Calculated properties

formula; symmetry; case; functional; remark; result
Pt(c-CCHCHCHCH)* → Pt* + c-CCHCHCHCH* on Pt(111); -; -; harmonic transition-state theory on RPBE//rev-vdW-DF2; "an adsorbate's ring lies on the surface, and has nearly left its metal; the saddle has no imaginary mode on a rigid slab"; "base-10 logarithm of the forward reaction rate constant in s⁻¹ at 200 °C 4.2; base-10 logarithm of the forward reaction rate constant in s⁻¹ at 300 °C 5.8; base-10 logarithm of the forward reaction rate constant in s⁻¹ at 400 °C 6.9"
the reaction W(CO)5* → W(CO)4* + CO* on W(110); -; -; harmonic transition-state theory on optB88-vdW//rev-vdW-DF2; "the same calculation in rev-vdW-DF2 missed its lab check on barriers; a ligand is bound by another atom than usual; the barrier may be too low, as DFT didn't follow the whole path"; common logarithm of the rate constant of the back reaction in s⁻¹ per site, at 300 °C and unit coverages 8.4
inward hopping of C atoms at the RuAl(110) surface with Al/Ru termination; -; 1.3 C atoms per nm², from the lowest-energy adsorption site to the lowest-energy subsurface site at depth ≤ 2.15 Å; RPBE + harmonic transition-state theory on rescaled rev-vdW-DF2 geometries and vibrations; not checked against measurements; "decadic logarithm of the 200 °C rate coefficient in s⁻¹ -1.8; decadic logarithm of the 300 °C rate coefficient in s⁻¹ 0.7; decadic logarithm of the 400 °C rate coefficient in s⁻¹ 2.5"
cyclo[C(CHCH2)CHCHCHCH] adsorbed on Al-terminated Ni2Al3(10-11); -; -; r²SCAN+rVV10//rev-vdW-DF2; the same calculation in rev-vdW-DF2 missed its lab check; E_f (vs. CH4(g), H2(g)) 6.63 eV
NiSi2; Fm-3m; interstitial Zn; RPBE on r²SCAN geometries; "not checked against measurements; it pushes an atom of Si off its site"; Zn defect formation energy (reference: elemental bulk Zn) 3.20 eV
amorphous indium gallium tin oxide (In:Ga:Sn = 4:1:1 in atomic ratio) with interstitial hydrogen; -; structure 6, 155 atoms per cell; DFT-r2SCAN; "a learned potential made the glass; not checked against measurements; the RPA puts such levels lower in energy; the trap may ionise in a larger cell"; +1/-1 transition level depth below the conduction band edge, from the global-minimum site of each charge state -1.00 eV
gaseous Mn(EtCp)(OH); -; name: (ethylcyclopentadienyl)(hydroxo)manganese; B2GP-PLYP-D3(BJ)//ωB97X-D3(BJ); "not checked against measurements; spin-contaminated; an electronic state is unsure"; vertical electron affinity -0.11 eV
sapphire (Al2O3); -; O–Ga defect pair (O_i–Ga_Al), lowest-energy configuration for each charge state; DFT-HSE06; not checked against measurements; "hydrostatic strain-induced shift in formation energy for charge state q = -2 at ΔV/V = -1.5%, with E_F at the valence band maximum 337 meV; hydrostatic strain-induced shift in formation energy for charge state q = -2 at ΔV/V = +1.5%, with E_F at the valence band maximum -335 meV; formation enthalpy change of the defect in charge state -2 with -2% equibiaxial strain in the (001) plane, Fermi energy at the valence-band edge 733 meV; formation enthalpy change of the defect in charge state -2 with +2% equibiaxial strain in the (001) plane, Fermi energy at the valence-band edge -1159 meV; ΔE_form (-1% strain, uniaxial stress ∥ [100], q = -2, E_F at VBM, most stable orientation) 108 meV; ΔE_form (+1% strain, uniaxial stress ∥ [100], q = -2, E_F at VBM, most stable orientation) -222 meV"
NO adsorbed on Si-terminated HfSi(210) (axes b < c < a); -; -; detailed balance with unit sticking on optB88-vdW//rev-vdW-DF2; the same calculation in rev-vdW-DF2 missed its lab check on binding energies; "log10 of the rate constant for desorption in s⁻¹ at 200 °C -18.3; log10 of the rate constant for desorption in s⁻¹ at 300 °C -12.2; log10 of the rate constant for desorption in s⁻¹ at 400 °C -7.8"
single Zn atom adsorbed on monolayer 1T-ZrS2; -; -; r²SCAN+rVV10; may depend on the cell and k-mesh; "shortest distance to an S atom at the transition state of the lowest-barrier hop 2.38 Å; saddle-point height over the outermost atom of the clean surface, lowest-energy hopping path 1.52 Å; Bader charge at the saddle point of the lowest-barrier hop 0.61 e; magnitude of the Hirshfeld atomic spin population N↑ − N↓ of the adatom at the easiest hop's saddle point 0.64 Bohr magnetons"
amorphous indium-gallium oxide (1:2 In:Ga); -; "O atom (bonded to 3 In; 3.39 Å from the defect) at interstitial H (charge +1; as a hydroxyl; nearest metals Ga at 2.3 Å, In at 2.7 Å, Ga at 3.1 Å, In at 3.3 Å and Ga at 3.3 Å)"; DFT-r2SCAN; "not checked against measurements; a learned potential made the glass; without the cell's charged background, about 0.2 eV higher per unit of positive charge; with the core hole its sign may differ"; "initial-state O 1s core-level binding energy shift relative to the O average in the defect-free film -0.57 eV; initial-state O 1s core-level binding energy shift relative to the same atom in the defect-free structure -0.04 eV"
hydroxylated m-HfO2(-111) with 2.3 terminal OH, 2.3 bridging OH and 2.3 H2O per nm²; -; "N atom (in C4H12NSi; bonded to 2 C and Si, and to Hf of the surface) of the adsorbed product of the step O-H* + SiH2(NEt2)2 → O-SiH2(NEt2)* + HNEt2, adsorbate coverage of 0.76 per nm²"; PBEsol ΔSCF on r²SCAN+rVV10 geometries; "not checked against measurements; the product may have lower forms"; N 1s CLS relative to N bonded to 2 C and one Si in free bis(diethylamino)silane -0.07 eV
ZnO (P63mc) with V on 6.25% of the Zn sites (2.6×10²¹ cm⁻³); -; periodic array of neutral dopants, at the undoped r2SCAN lattice, no spin-orbit coupling; TASK on r²SCAN geometries; "not checked against measurements; dopant states pin the Fermi level, so the carrier count is an estimate"; "ΔE_VBM (doped minus undoped, host cores aligned) -0.038 eV; Bloch spectral weight of the VB edge 74 %; projection of the VBM state onto V 0.2 %; E_v(minority spin) − E_v(majority spin) 0.006 eV; ΔE_C on doping (host-core aligned) -0.028 eV; CBM spectral weight 98 %"
amorphous gallium-zinc oxide (1:5 Ga:Zn); -; "O atom (of a hydroxyl; neighbours Zn at 1.92 Å (which has 4 O), Zn at 1.95 Å (4 O); H at 0.991 Å; 0.99 Å from the defect) at interstitial H (charge +1; as a hydroxyl; nearest metals Zn at 2.5 Å, Zn at 2.5 Å, Zn at 2.6 Å, Zn at 2.8 Å and Zn at 2.9 Å), 1 eV line broadening, absolute energy scale set by the measured peak of ZnO"; r²SCAN with half a core hole; "such values missed their lab check; a learned potential made the glass; includes a lasting rearrangement of the glass"; "rising-edge energy at 0.25 Mb in the O K-edge absorption spectrum 533.21 eV; intensity-weighted mean energy of the O K-edge absorption (528–548 eV) 540.13 eV; E_peak (O K-edge XAS, peak 1 of 2) 535.0 eV; O K-edge NEXAFS peak energy (2nd peak out of 2) 539.8 eV"
single hydrogen atom at an oxygen vacancy site in amorphous In-Ga-Mg oxide, cation ratio In:Ga:Mg = 1:1:1; -; averaged across sites; DD-PBE0 + transition-state theory with r²SCAN prefactors; "a learned potential made the glass; not checked against measurements"; "log10 of the hop rate (s⁻¹) for the lowest-barrier H jump between metal atoms, charge state +1, 100 °C -9.8; log10 of the hop rate (s⁻¹) for the lowest-barrier H jump between metal atoms, charge state +1, 250 °C -3.1; log10 of the hop rate (s⁻¹) for the lowest-barrier H jump between metal atoms, charge state +1, 400 °C 0.6"
romarchite (SnO); -; N–In defect pair (N_O–In_Sn), charge -1, Cs symmetry, local vibrational mode: the highest of 2; DFT-r2SCAN; its lab check passed, but had no case like this; "harm. freq. 580 cm^-1; harmonic vibrational frequency with the defect's ¹⁴N replaced by ¹⁵N 566 cm^-1"
reaction Ni(iPr-dad)2* → Ni(CH3CH(CH3)NCHCHNC(CH3)CH3)(iPr-dad)* + H* on Al/Ni-terminated NiAl(110) precovered with 4.9 C2H5 per nm²; -; 1.64 nm² cell, iPr-dad: 1,4-diisopropyl-1,4-diazabutadiene; harmonic transition-state theory on RPBE//rev-vdW-DF2; "the barrier may be too high, as the path starts above the reactants' lowest state; may be too fast, as any rise to the separated fragments isn't counted; the reactant is unbound in this method, so this means little"; "base-10 logarithm of the forward reaction rate constant in s⁻¹ at 200 °C -13.9; base-10 logarithm of the forward reaction rate constant in s⁻¹ at 300 °C -9.2; base-10 logarithm of the forward reaction rate constant in s⁻¹ at 400 °C -5.9"
pristine Ta(110) slab; -; "band of the symmetric Ta-C stretch of CH bonded to two C and two Ta (mixed with the skeletal bend at CH bonded to two C and two Ta; the higher in wavenumber of 2 such; one mode per cell) at the reacting site after the step RuCp2 → Ru(C5H5)* + C5H5*, slab model with a cell area of 1.2 nm²"; DFT-PBEsol; "not checked against measurements; the product may have lower forms"; infrared intensity per cell for polarization perpendicular to the surface 0.2 km/mol
amorphous indium-gallium oxide (2:1 In:Ga); -; "O atom (bonded to 4 In; 2.79 Å from the defect) at an O vacancy holding two H (charge 0; as two H on metals; the missing O was bonded to 2 In and 2 Ga; nearest metals Ga at 2.0 Å, Ga at 2.0 Å, In at 2.6 Å, In at 2.6 Å and Ga at 3.5 Å)"; HSE06 on r²SCAN geometries; "such values missed their lab check; a learned potential made the glass"; nuclear quadrupole coupling constant C_Q of ¹⁷O 2.52 MHz
gas-phase abstraction Ir(ethylcyclopentadienyl)(CO)2 + OH → Ir(cyclo[C(CH2CH2)CHCHCHCH])(CO)2 + H2O; -; -; ωB97M-V//ωB97X-D3(BJ); -; "κ_Eckart (highest TS, 100 °C) 1; κ_Eckart (highest TS, 200 °C) 1; κ_Eckart (highest TS, 300 °C) 1; κ_Eckart (highest TS, 400 °C) 1"
additional zinc atom in the amorphous TiB2 matrix; -; largest interstitial voids as initial sites, relaxed, arithmetic mean over sites; DFT-r2SCAN; a learned potential made the glass; "q_Bader(Zn) at the lowest-barrier saddle point 0.13 e; volume assigned to zinc by Bader partitioning at the transition state of the lowest-activation-energy hop 12.3 Å^3; Zn magnetic moment at the saddle point of the easiest hop 0 Bohr magnetons; nearest-neighbour distance of Zn at the saddle point of the lowest-barrier hop 2.04 Å"
amorphous gallium-zinc oxide (2:1 Ga:Zn); -; "Ga atom (bonded to 4 O; 3.50 Å from the defect) at an O vacancy with one H 3.5 Å away (charge -1; as H on metal; the missing O was bonded to 2 Ga and 1 Zn; the metals nearest to the vacant site are Ga at 1.3 Å, Ga at 1.8 Å, Zn at 2.1 Å, Ga at 3.2 Å and Ga at 3.5 Å)"; HSE06 on r²SCAN geometries; "such values missed their lab check; a learned potential made the glass; metals trap two of the electrons"; NQCC C_Q for Ga-71 -15.4 MHz
V_O–2F complex near the o-Hf0.5Zr0.5O2(100)/a-Al2O3 interface; -; 0.7 Å deep in a-Al2O3, measured from interface 1; DFT-HSE06; one site in one model; total spin magnetic moment (q = 0) 0.00 Bohr magnetons
polar orthorhombic (Pca21) ZrO2; -; +2% biaxial strain relative to the polar phase's (011) plane, lowest-energy orientation for this phase; r²SCAN+rVV10; -; "Q_Bader(Zr), mean 2.69 e; Q_Bader(O), mean -1.35 e"
NbAs (niobium arsenide); I4_1md; freestanding 0.69 nm thick membrane with (100) surface orientation, made, thickness: 4 atomic layers, top-side adsorbate: ordered O at 2.4 atoms/nm², temperature: 300 K, transport direction: [010]; RPBE on rescaled r²SCAN geometries; "not checked against measurements; a slightly lower magnetic state may exist"; "width-normalised ballistic conductance for a chemical potential shift of -0.2 eV 3.60 G₀/nm; width-normalised ballistic conductance for a chemical potential shift of -0.1 eV 3.16 G₀/nm; width-normalised ballistic conductance for a chemical potential shift of +0.1 eV 1.78 G₀/nm; width-normalised ballistic conductance for a chemical potential shift of +0.2 eV 2.62 G₀/nm"
Sc,V-codoped polar orthorhombic ZrO2 (Pca2₁) with 3.12% Sc and 3.12% V on the cation sites; -; stress-free, single Zr30ScVO64 special quasirandom structure, lowest-barrier path found without constraints for polarization reversal in 32 formula units; DFT (LDA); "not checked against measurements; its saddle is one of uniform reversal"; energy barrier for polarization reversal 20.7 meV per formula unit
bare MgO(100); -; "surface Mg atom (bonded to 5 O, and to N of the adsorbate; 0.2 Å above the adsorbate-free surface's top heavy atom; one of 3 alike) beside intact adsorbed Sn(NMe2)4, coverage 0.71 per nm²"; r²SCAN ΔSCF on r²SCAN+rVV10 geometries; its lab check passed, but had no case like this; "XPS chemical shift of Mg 2p3/2 from the substrate component 0.36 eV; initial-state contribution to the Mg 2p3/2 core-level shift relative to the substrate peak 0.29 eV; final-state component of the Mg 2p3/2 CLS (referenced to the substrate line) 0.07 eV"
antipolar Pbca phase of ZrO2 with Ba and Ta substituted on 3.12% and 6.25% of the cation sites, respectively; -; σ = 0, single SQS configuration, Zr29Ta2BaO64; r²SCAN+rVV10; -; "Q_Bader(Ta), mean 3.03 e; Q_Bader(Zr), mean 2.69 e; Q_Bader(Ba), mean 1.54 e; Q_Bader(O), mean -1.34 e"
Ge; Fd-3m; Pb_Ge at a Lomer edge dislocation, Burgers vector 1/2⟨110⟩, line along ⟨110⟩, glide plane (001), core structure: 5/7 ring, one defect per 16.1 Å of line; DFT-r2SCAN; the crystal between the cell's cores is strongly sheared; "shortest interatomic distance from Pb in the bulk crystal (charge state 0) 2.64 Å; Löwdin charge of Pb in the bulk, charge state 0 0.17 e; defect-induced volume change upon relaxation in the bulk, charge 0 15.2 Å^3"
the reaction Mo5Si3(s) + MoCl4(g) → 2 Mo3Si(s) + SiCl4(g); -; -; rev-vdW-DF2; this method missed its lab check, putting depositions too far uphill; "reaction energy without zero-point or thermal corrections -1.92 eV; reaction free energy at 200 °C with each gas at 1 bar -1.68 eV; reaction free energy at 300 °C with each gas at 1 bar -1.63 eV; reaction free energy at 400 °C with each gas at 1 bar -1.58 eV"
Mg3CdTe4 (magnesium cadmium telluride); P-43m; Te-site Bi (Bi_Te), chemically ordered alloy; r²SCAN+rVV10 with HSE06 band edges; "spin-orbit coupling matters here, and is left out; the host's gap may be too narrow; this method missed its lab check"; "(+/0) charge transition level above the VBM 0.59 eV; (+/0) charge transition level below the CBM 2.16 eV; (0/-) charge transition level above the VBM 1.21 eV; (0/-) charge transition level below the CBM 1.55 eV"
reaction ScCp2Cl* → ScCp2* + Cl* on Al/Sc-terminated Al3Sc(111) precovered with 15.3 Al per nm²; -; periodic surface cell of 2.03 square nanometres; RPBE//rev-vdW-DF2; "the surface itself rearranges; the layer rearranges into a higher form than its reference, and a lower one may exist; only an estimate, as no saddle converged; it binds differently on the clean surface"; ΔΔE_TS (covered − clean, each vs. gas phase) 0.13 eV